When the reaction of H3PO4 with SiF3–N(CH3)SiH3 (model compound for SiCN) that cleaves the Si–N linkage in aqueous solution (3 extra explicit H2O, [etchant] = 1 M, associative pathway) is calculated with ωB97M-V/C-PCM//B3LYP-D4 (remark: this method missed its lab check), the free energy of the pre-reaction complex with respect to the isolated reactants at 25 °C is 35.1 kJ mol⁻¹, the ΔG_TS1 relative to the sum of the isolated reactants (Si–O bond making, T = 25 °C) is 33.3 kJ mol⁻¹, the G(first intermediate, adduct) − G(separated reactants) at 25 °C is 19.5 kJ mol⁻¹, the G(TS2) − G(separated reactants) for H transfer at 25 °C is 34.2 kJ mol⁻¹, the G(INT2, adduct) − G(separated reactants) at 25 °C is -12.3 kJ mol⁻¹ and the free energy of the Si–O bond-forming transition state TS3 relative to the isolated reactants at 25 °C is 6.0 kJ mol⁻¹. We ran ωB97M-V/SMD//B3LYP-D4 on Si–Ge bond scission in aqueous Si(GeH3)2(OH)-GeH3, a molecular model of SiGe, by H2O with the aid of NH3 (3 more waters included explicitly, 1 mol dm⁻³ etchant, proceeds directly with no adduct) (remark: this method missed its lab check) and found that its free energy of the pre-reaction complex with respect to the isolated reactants at 25 °C is 19.4 kJ mol⁻¹, its ΔG_TS1 vs. isolated reactants (Si-O forms, Si-Ge breaks, H transfer, 25 °C) is 56.4 kJ mol⁻¹, its ΔG(INT) relative to isolated reactants (bond cleaved, new group on central atom, T = 25 °C) is 18.1 kJ mol⁻¹, its G(TS2) − G(separated reactants) for H transfer at 25 °C is 32.2 kJ mol⁻¹ and its free energy of the product complex with respect to the isolated reactants at 25 °C is -60.0 kJ mol⁻¹. We ran ωB97M-V/C-PCM//B3LYP-D4 on the wet-etch step in which HF and H3O⁺ in water jointly break the Al-O bond of the Al2O3 cluster model AlCl2(H2O)-OAl(OH)2(H2O) (extra explicit H2O: 3, etchant: 1 mol/L, preassociated, pathway: metal binds incoming ligand first) (remark: this method missed its lab check; includes the metal's uptake of water; the metal may hold too few waters; forms with a further bridge, which can be much lower, were left out) and found that its free energy of the pre-reaction complex with respect to the isolated reactants at 25 °C is -105.3 kJ mol⁻¹, its G(TS1) − G(separated reactants) for Al–F bond formation with H transfer at 25 °C is -60.5 kJ mol⁻¹, its G(intermediate) − G(separated reactants) at 25 °C (bond intact, new non-aqua ligand on the metal) is -133.6 kJ mol⁻¹, its Gibbs free energy of TS2 (Al–O bond cleavage) relative to the separated reactants at 25 °C is -84.4 kJ mol⁻¹ and its free energy of the product complex with respect to the isolated reactants at 25 °C is -88.3 kJ mol⁻¹. When the aqueous-phase reaction of HF plus H3PO4 with the low-k SiCOH model cluster Si(CH3)(OH)2–OSiH3 that breaks the Si–O bond (associative mechanism, 3 additional explicit waters, preformed etchant complex at 1 mol/L) is calculated with r²SCAN-D4/SMD//B3LYP-D4 (remark: this method missed its lab check), the free energy of the pre-reaction complex with respect to the isolated reactants at 25 °C is 11.2 kJ mol⁻¹. When the aqueous cleavage of the Si-O bond of Si-OH at a corner of the cube Si8O12, whose other corners bear H (a cluster model of SiO2) by water (helped by H3PO4) (3 extra explicit H2O, [etchant] = 1 M, associative pathway) is calculated with ωB97M-V/SMD//B3LYP-D4 (remark: this method missed its lab check), the free energy of the pre-reaction complex with respect to the isolated reactants at 25 °C is 13.6 kJ mol⁻¹, the ΔG(separated reactants → TS1) for Si-O formation with 2 H transfers at 25 °C is 85.8 kJ mol⁻¹, the Gibbs free energy of TS2 (Si–O bond cleavage) relative to the separated reactants at 25 °C is 68.0 kJ mol⁻¹ and the free energy of the product complex with respect to the isolated reactants at 25 °C is 18.9 kJ mol⁻¹. When SiH3-GeH3 + NH4⁺/F⁻ (aqueous Si–Ge cleavage, SiGe cluster model) (associative mechanism, 3 additional explicit waters, preformed etchant complex at 1 mol/L) is calculated with ωB97M-V/C-PCM//B3LYP-D4 (remark: this method missed its lab check), the free energy of the pre-reaction complex with respect to the isolated reactants at 25 °C is 45.6 kJ mol⁻¹, the ΔG_TS1 relative to the sum of the isolated reactants (Si–F bond making, T = 25 °C) is 66.7 kJ mol⁻¹, the G(first intermediate, adduct) − G(separated reactants) at 25 °C is 45.3 kJ mol⁻¹, the Gibbs free energy of the second intermediate (bond cleaved, new group on the central atom) relative to the separated reactants at 25 °C is 61.2 kJ mol⁻¹, the Gibbs free energy of intermediate 3 (bond cleaved, new group on the central atom) relative to the separated reactants at 25 °C is 58.8 kJ mol⁻¹ and the ΔG‡ of TS4 (H transfer) measured from the separated reactants at 25 °C is 66.6 kJ mol⁻¹. When the aqueous cleavage of the Si-O bond of Si(CH2CH2CF3)(CH3)2-OSiH3 (a cluster model of a silylated oxide or low-k film) by H3PO4 (3 further explicit waters, etchant at 1 mol/L, direct path with no adduct) is calculated with PBE0-D3(BJ)/SMD//B3LYP-D4 (remark: this method missed its lab check), the free energy of the pre-reaction complex with respect to the isolated reactants at 25 °C is 21.3 kJ mol⁻¹, the G(TS) − G(separated reactants) at 25 °C for forming Si-O, breaking Si-O and transferring 3 H is 105.8 kJ mol⁻¹ and the free energy of the product complex with respect to the isolated reactants at 25 °C is 13.5 kJ mol⁻¹. We ran PBE0-D3(BJ)/SMD//B3LYP-D4 on the reaction SiF3-OZr(OH)3 + HF (aqueous Si–O cleavage, Zr silicate cluster model) (3 extra explicit H2O, [etchant] = 1 M, associative pathway) (remark: this method missed its lab check; includes the metal's uptake of water; the metal may hold too few waters; forms with a further bridge, which can be much lower, were left out) and found that its free energy of the pre-reaction complex with respect to the isolated reactants at 25 °C is -32.3 kJ mol⁻¹, its ΔG_TS1 relative to the sum of the isolated reactants (Si–F bond making, T = 25 °C) is -15.3 kJ mol⁻¹, its G(first intermediate, adduct) − G(separated reactants) at 25 °C is -40.5 kJ mol⁻¹, its Gibbs free energy change from the isolated reactants to the second transition state (involving 2 H transfers) at 25 °C is -1.2 kJ mol⁻¹, its G(INT2, adduct) − G(separated reactants) at 25 °C is -23.1 kJ mol⁻¹ and its free energy of the Si–O bond-forming transition state TS3 relative to the isolated reactants at 25 °C is -6.9 kJ mol⁻¹. When the Si-N cleavage reaction in silicon nitride wet etching by aqueous HF2⁻ (model cluster SiF3-N(SiH3)2) (6 extra explicit H2O, [etchant] = 1 M, associative pathway) is calculated with r²SCAN-D4/SMD//B3LYP-D4 (remark: this method missed its lab check), the free energy of the pre-reaction complex with respect to the isolated reactants at 25 °C is 30.6 kJ mol⁻¹, the G(first intermediate, adduct) − G(separated reactants) at 25 °C is -23.7 kJ mol⁻¹, the ΔG(TS2, Si–F formation + H transfer) vs. separated reactants at 25 °C is 4.5 kJ mol⁻¹, the G(INT2, adduct) − G(separated reactants) at 25 °C is -30.2 kJ mol⁻¹, the free energy at 25 °C of the third activated complex (2 hydrogen transfers) with the separated reactants taken as zero is -14.9 kJ mol⁻¹ and the free energy of adduct intermediate IM3 with respect to the isolated reactants at 25 °C is -60.7 kJ mol⁻¹. When the H3PO4-assisted hydrolysis of the Si–H bond in Si(OH)3-H in aqueous solution (3 extra explicit H2O, [etchant] = 1 M, associative pathway) is calculated with ωB97M-V/SMD//B3LYP-D4 (remark: this method missed its lab check), the free energy of the pre-reaction complex with respect to the isolated reactants at 25 °C is 20.6 kJ mol⁻¹, the free energy ΔG of the reaction intermediate referenced to infinitely separated reactants (adduct, 25 °C) is 62.0 kJ mol⁻¹, the ΔG(TS2) vs. separated reactants (Si-H breaks, 4 H transfers, 25 °C) is 105.2 kJ mol⁻¹ and the free energy of the product complex with respect to the isolated reactants at 25 °C is -52.5 kJ mol⁻¹. When the splitting of the Ti–N bond of Ti(OH)3-NHTi(OH)3 (a molecular model of the oxidised surface of titanium nitride) on reaction with NH3 in water (3 additional explicit H₂O, etchant at 1 mol L⁻¹, path starting with binding of the new group at the metal center) is calculated with ωB97M-V/SMD//B3LYP-D4 (remark: this method missed its lab check; includes the metal's uptake of water; the metal may hold too few waters; forms with a further bridge, which can be much lower, were left out), the free energy of the pre-reaction complex with respect to the isolated reactants at 25 °C is -32.1 kJ mol⁻¹, the ΔG_TS1 relative to the sum of the isolated reactants (Ti–N bond making, T = 25 °C) is -7.3 kJ mol⁻¹, the G(intermediate) − G(separated reactants) at 25 °C (bond intact, new non-aqua ligand on the metal) is -33.9 kJ mol⁻¹ and the free energy of the product complex with respect to the isolated reactants at 25 °C is -86.1 kJ mol⁻¹. We ran LC-ωPBE-D3(BJ)/SMD//B3LYP-D4 on the aqueous cleavage of the Si-O bond of Si(OSiH3)(OH)2-OH (a cluster model of SiO2) by H3PO4 with H3O⁺ (3 further explicit waters, etchant at 1 mol/L, its parts already together, associative path) (remark: this method missed its lab check) and found that its free energy of the pre-reaction complex with respect to the isolated reactants at 25 °C is 25.1 kJ mol⁻¹, its ΔG(separated reactants → TS1) for Si-O formation with 2 H transfers at 25 °C is 65.3 kJ mol⁻¹, its G(first intermediate, adduct) − G(separated reactants) at 25 °C is 44.0 kJ mol⁻¹, its G(INT2, adduct) − G(separated reactants) at 25 °C is 45.7 kJ mol⁻¹, its Gibbs free energy of TS2 (Si–O bond cleavage) relative to the separated reactants at 25 °C is 55.3 kJ mol⁻¹ and its free energy of the product complex with respect to the isolated reactants at 25 °C is 27.5 kJ mol⁻¹. When the Ge-O bond cleavage of the Ge silicate cluster model GeF3-OSi(OH)3 by acid hydrolysis with H3O⁺ in water (3 extra explicit H2O, [etchant] = 1 M, associative pathway) is calculated with PBE0-D3(BJ)/SMD//B3LYP-D4 (remark: this method missed its lab check), the free energy of the pre-reaction complex with respect to the isolated reactants at 25 °C is 28.5 kJ mol⁻¹, the G(TS1) − G(separated reactants) for Ge–O bond formation with H transfer at 25 °C is 32.5 kJ mol⁻¹, the G(first intermediate, adduct) − G(separated reactants) at 25 °C is 7.4 kJ mol⁻¹, the Gibbs energy at 25 °C of the second transition state, where the germanium–oxygen bond forms, referenced to infinitely separated reactants is 22.7 kJ mol⁻¹, the G(INT2, adduct) − G(separated reactants) at 25 °C is 1.3 kJ mol⁻¹ and the free energy of adduct intermediate IM3 with respect to the isolated reactants at 25 °C is 2.5 kJ mol⁻¹. We ran DLPNO-CCSD(T)/CBS//B3LYP-D4 plus ωB97M-V/SMD solvation on the aqueous cleavage of the Si-C bond of SiF3-CH2NH2 (a cluster model of a low-k film, as made or after a plasma) by OH⁻ (3 further explicit waters, etchant at 1 mol/L, associative path) (remark: this method missed its lab check) and found that its free energy of the pre-reaction complex with respect to the isolated reactants at 25 °C is 32.6 kJ mol⁻¹, its G(TS1) − G(separated reactants) for Si–O bond formation with H transfer at 25 °C is 43.7 kJ mol⁻¹, its G(first intermediate, adduct) − G(separated reactants) at 25 °C is -62.0 kJ mol⁻¹, its ΔG(TS2, Si–O formation + H transfer) vs. separated reactants at 25 °C is -11.5 kJ mol⁻¹, its G(INT2, adduct) − G(separated reactants) at 25 °C is -47.2 kJ mol⁻¹ and its TS3 ΔG relative to infinitely separated reactants, Si-C cleavage and H transfer, 25 °C is 52.3 kJ mol⁻¹. When the aqueous cleavage of the In-As bond of In(OH)2(H2O)-AsH2 (a cluster model of InAs) by OH⁻ (2 further explicit waters, etchant at 1 mol/L, hydrolysis) is calculated with PBE0-D3(BJ)/SMD//B3LYP-D4 (remark: this method missed its lab check; includes the metal's uptake of water; the metal may hold too few waters), the free energy of the pre-reaction complex with respect to the isolated reactants at 25 °C is -46.8 kJ mol⁻¹, the free energy of the intermediate referenced to the isolated reactants, bond broken with no new group other than water on the metal, T = 25 °C is 60.6 kJ mol⁻¹, the G(TS2) − G(separated reactants) for H transfer at 25 °C is 70.9 kJ mol⁻¹ and the free energy of the product complex with respect to the isolated reactants at 25 °C is 12.8 kJ mol⁻¹. We ran ωB97M-V/C-PCM//B3LYP-D4 on the aqueous cleavage of the Si-Si bond of SiF-Si at a corner of a ten-atom cage cut from silicon and capped with H, as on a (111) face (a cluster model of silicon) by water (helped by H3PO4) (3 extra explicit H2O, [etchant] = 1 M, associative pathway) (remark: this method missed its lab check) and found that its free energy of the pre-reaction complex with respect to the isolated reactants at 25 °C is 37.5 kJ mol⁻¹, its ΔG_TS1 relative to the sum of the isolated reactants (Si–O bond making, T = 25 °C) is 92.4 kJ mol⁻¹, its free energy ΔG of the reaction intermediate referenced to infinitely separated reactants (adduct, 25 °C) is 80.6 kJ mol⁻¹, its ΔG(25 °C) for separated reactants → TS2 (2 H transfers accompanying Si–Si cleavage) is 110.5 kJ mol⁻¹ and its free energy of the product complex with respect to the isolated reactants at 25 °C is -48.0 kJ mol⁻¹. When Ge–Ge bond scission by aqueous HF2⁻ in Ge(SiH3)2(OH)-GeH3 (SiGe cluster model) (3 more waters included explicitly, 1 mol dm⁻³ etchant, proceeds directly with no adduct) is calculated with r²SCAN-D4/SMD//B3LYP-D4 (remark: this method missed its lab check), the free energy of the pre-reaction complex with respect to the isolated reactants at 25 °C is 15.4 kJ mol⁻¹, the ΔG(INT) relative to isolated reactants (bond cleaved, new group on central atom, T = 25 °C) is 110.4 kJ mol⁻¹ and the G(TS2) − G(separated reactants) for H transfer at 25 °C is 113.7 kJ mol⁻¹. When the oxidation of the Si–Ge bond in Si(GeH3)3-GeH3 (a cluster model of SiGe) by aqueous H2O2 in the presence of HCl (3 additional explicit water molecules, 1 M preassociated etchant, single-step oxidation) is calculated with PBE0-D3(BJ)/SMD//B3LYP-D4 (remark: this method missed its lab check), the free energy of the pre-reaction complex with respect to the isolated reactants at 25 °C is 25.9 kJ mol⁻¹, the Gibbs free energy of activation from the separated reactants, Si–O and Ge–O forming, Si–Ge and O–O breaking, 2 H transferred, T = 25 °C is 135.0 kJ mol⁻¹ and the free energy of the product complex with respect to the isolated reactants at 25 °C is -369.8 kJ mol⁻¹. We ran PBE0-D3(BJ)/SMD//B3LYP-D4 on the aqueous cleavage of the W-O bond of WO2(OH)-OWO2OH (a cluster model of WO3) by water (no further explicit waters, etchant at 1 mol/L, hydrolysis) (remark: this method missed its lab check; includes the metal's uptake of water; the metal may hold too few waters; forms with a further bridge, which can be much lower, were left out) and found that its free energy of the pre-reaction complex with respect to the isolated reactants at 25 °C is 2.0 kJ mol⁻¹, its ΔG‡ (W–O cleavage, 25 °C, vs. separated reactants) is 25.8 kJ mol⁻¹ and its free energy of the product complex with respect to the isolated reactants at 25 °C is 17.5 kJ mol⁻¹. We ran ωB97M-V/SMD//B3LYP-D4 on the aqueous cleavage of the Si-Cl bond of Si(SiH3)3-Cl (a cluster model of silicon after a halogen's etch) by HF (2 further explicit waters, etchant at 1 mol/L, associative path) (remark: this method missed its lab check) and found that its free energy of the pre-reaction complex with respect to the isolated reactants at 25 °C is 30.3 kJ mol⁻¹, its G(TS1) − G(separated reactants) for Si–F bond formation with H transfer at 25 °C is 33.1 kJ mol⁻¹, its free energy ΔG of the reaction intermediate referenced to infinitely separated reactants (adduct, 25 °C) is 25.4 kJ mol⁻¹, its G_rel of transition state 2 (H transfer and Si–Cl bond rupture, 25 °C, zero at the isolated reactants) is 58.2 kJ mol⁻¹ and its free energy of the product complex with respect to the isolated reactants at 25 °C is 9.2 kJ mol⁻¹. We ran LC-ωPBE-D3(BJ)/SMD//B3LYP-D4 on the aqueous cleavage of the Si-C bond of SiF3-CH2OH (a cluster model of a low-k film, as made or after a plasma) by HF (3 further explicit waters, etchant at 1 mol/L, associative path) (remark: this method missed its lab check) and found that its free energy of the pre-reaction complex with respect to the isolated reactants at 25 °C is 24.8 kJ mol⁻¹, its ΔG(separated reactants → TS1) for Si-F formation with 2 H transfers at 25 °C is 33.4 kJ mol⁻¹, its free energy ΔG of the reaction intermediate referenced to infinitely separated reactants (adduct, 25 °C) is -3.9 kJ mol⁻¹, its Gibbs energy of the second transition state relative to the separated reactants (Si-O forms, Si-C breaks and 3 H transfers, 25 °C) is 121.9 kJ/mol and its free energy of the product complex with respect to the isolated reactants at 25 °C is -107.7 kJ mol⁻¹. We ran PBE0-D3(BJ)/SMD//B3LYP-D4 on the aqueous oxidation of the Ge-Ge bond of Ge(OH)2-Ge on an edge of a ten-atom cage cut from germanium and capped with H, as on a (100) face (a cluster model of germanium) by H2O2 (microsolvated by 3 additional waters, 1 mol/L etchant, concerted oxidation) (remark: this method missed its lab check) and found that its free energy of the pre-reaction complex with respect to the isolated reactants at 25 °C is 4.9 kJ mol⁻¹, its activation Gibbs energy ΔG‡ with respect to separated reactants, 2 Ge–O bonds forming as Ge–Ge and O–O bonds break, 25 °C is 117.3 kJ mol⁻¹ and its free energy of the product complex with respect to the isolated reactants at 25 °C is -342.8 kJ mol⁻¹. When the oxidation of the Si–H bond in the silicon cluster model Si(SiH3)(OH)2–H by aqueous H2SO5 (microsolvated by 3 additional waters, 1 M etchant with its components preassociated, oxidation via a stepwise route) is calculated with PBE0-D3(BJ)/SMD//B3LYP-D4 (remark: this method missed its lab check), the free energy of the pre-reaction complex with respect to the isolated reactants at 25 °C is 10.2 kJ mol⁻¹, the G(TS1) − G(separated reactants) for Si–O bond formation with H transfer at 25 °C is 56.2 kJ mol⁻¹, the free energy ΔG of the reaction intermediate referenced to infinitely separated reactants (adduct, 25 °C) is 41.2 kJ mol⁻¹, the relative Gibbs free energy of transition state 2 vs. separated reactants, H–O bond forming, Si–H and O–O bonds breaking and 2 H transfers, at 25 °C is 74.3 kJ mol⁻¹ and the free energy of the product complex with respect to the isolated reactants at 25 °C is -449.7 kJ mol⁻¹. We ran DLPNO-CCSD(T)/CBS//B3LYP-D4 plus ωB97M-V/SMD solvation on the aqueous oxidation of the Si-B bond of SiH2(OH)-BH3⁻ (a cluster model of boron-doped silicon) by H2O2 with F⁻ (3 further explicit waters, etchant at 1 mol/L, its parts already together, one-step oxidation) (remark: this method missed its lab check; continuum solvation is poor at so high a charge) and found that its free energy of the pre-reaction complex with respect to the isolated reactants at 25 °C is 26.1 kJ mol⁻¹, its ΔG‡ (separated-reactant reference), Si-O and B-O formation with Si-B and O-O rupture and H transfer, 25 °C is 133.8 kJ mol⁻¹ and its free energy of the product complex with respect to the isolated reactants at 25 °C is -472.3 kJ mol⁻¹.